Crystal; Symmetry; Theory; Result
K4LiPa3Te8; R-3m; r²SCAN+rVV10; "nearest neighbours (Pa–Te) 3.10 Å; nearest neighbours (Li–Te) 3.12 Å; nearest neighbours (K–Te) 3.46 Å"
LaPtAuSn2; P21/m; r2SCAN meta-GGA; "nearest neighbours (Pt–Sn) 2.61 Å; nearest neighbours (Au–Sn) 2.76 Å; nearest neighbours (La–Au) 3.40 Å"
LiNpTiS4; #74; r2SCAN meta-GGA; "nearest neighbours (Li–S) 2.42 Å; nearest neighbours (Ti–S) 2.46 Å; nearest neighbours (Np–S) 2.72 Å"
Sc2ZnN; Cmcm; r2SCAN meta-GGA; "nearest neighbours (Sc–N) 2.20 Å; nearest neighbours (Zn–Zn) 2.60 Å"
DyAl3Cl12; #151; r²SCAN+rVV10; "nearest neighbours (Al–Cl) 2.09 Å; nearest neighbours (Dy–Cl) 2.72 Å"
C16H14F3N5O; P21; r²SCAN+rVV10; "nearest neighbours (H–O) 0.99 Å; nearest neighbours (C–H) 1.08 Å; nearest neighbours (C–N) 1.32 Å; nearest neighbours (C–F) 1.34 Å; nearest neighbours (C–C) 1.38 Å; nearest neighbours (C–O) 1.41 Å"
ScIrPt2; #123; r2SCAN meta-GGA; "nearest neighbours (Pt–Pt) 2.78 Å; nearest neighbours (Sc–Ir) 2.78 Å"
SrCu4Ga2; #140; r2SCAN meta-GGA; "nearest neighbours (Cu–Cu) 2.42 Å; nearest neighbours (Cu–Ga) 2.53 Å; nearest neighbours (Sr–Cu) 3.09 Å"
BaIn2PaBr8; #10; r²SCAN+rVV10; "nearest neighbours (Pa–Br) 2.76 Å; nearest neighbours (In–Br) 3.11 Å; nearest neighbours (Ba–Br) 3.21 Å"
C12H20N6O2; P-1; r²SCAN+rVV10; "nearest neighbours (H–N) 1.03 Å; nearest neighbours (C–H) 1.09 Å; nearest neighbours (C–O) 1.24 Å; nearest neighbours (C–N) 1.31 Å"
Sc2AuSe; R-3m; r2SCAN meta-GGA; "nearest neighbours (Sc–Se) 2.75 Å; nearest neighbours (Sc–Au) 2.79 Å"
Fr2KTaTe4; #121; r²SCAN+rVV10; "nearest neighbours (Ta–Te) 2.62 Å; nearest neighbours (K–Te) 3.43 Å; nearest neighbours (Fr–Te) 3.79 Å"
Ba6Rh5O16; #64; r2SCAN meta-GGA; "nearest neighbours (Rh–O) 1.94 Å; nearest neighbours (Ba–O) 2.58 Å"
Ag3SnSe2S2; #5; r²SCAN+rVV10; "nearest neighbours (Sn–S) 2.43 Å; nearest neighbours (Ag–S) 2.48 Å; nearest neighbours (Sn–Se) 2.55 Å"
ZrTaCN; R3m; r2SCAN meta-GGA; "nearest neighbours (Ta–C) 2.19 Å; nearest neighbours (Ta–N) 2.26 Å; nearest neighbours (Zr–C) 2.28 Å"
Tl2HgPu3O12; #12; r2SCAN meta-GGA; "nearest neighbours (Pu–O) 1.77 Å; nearest neighbours (Hg–O) 2.26 Å; nearest neighbours (Tl–O) 2.76 Å"
PdAuZn2; #225; r2SCAN meta-GGA; "nearest neighbours (Au–Zn) 2.67 Å; nearest neighbours (Pd–Zn) 2.67 Å"
Y4GeBiTe2; #10; r²SCAN+rVV10; "nearest neighbours (Y–Ge) 2.89 Å; nearest neighbours (Y–Bi) 3.05 Å; nearest neighbours (Y–Te) 3.08 Å"
La5HgTe4; #87; r²SCAN+rVV10; "nearest neighbours (La–Hg) 3.17 Å; nearest neighbours (La–Te) 3.23 Å"
CaRh4Ge2; #136; r2SCAN meta-GGA; "nearest neighbours (Rh–Ge) 2.49 Å; nearest neighbours (Ca–Ge) 2.96 Å"
Zn6Ga2Al; #2; r2SCAN meta-GGA; "nearest neighbours (Zn–Zn) 2.63 Å; nearest neighbours (Ga–Ga) 2.71 Å; nearest neighbours (Ga–Al) 2.74 Å"
Y2CuTiS5; #36; r2SCAN meta-GGA; "nearest neighbours (Cu–S) 2.23 Å; nearest neighbours (Ti–S) 2.34 Å; nearest neighbours (Y–S) 2.78 Å"
BaSr12Ag6; #204; r2SCAN meta-GGA; "nearest neighbours (Ag–Ag) 2.77 Å; nearest neighbours (Sr–Ag) 3.19 Å; nearest neighbours (Ba–Sr) 4.23 Å"
KBeMnTe3; #63; r²SCAN+rVV10; "nearest neighbours (Be–Te) 2.44 Å; nearest neighbours (Mn–Te) 2.81 Å; nearest neighbours (K–Te) 3.51 Å"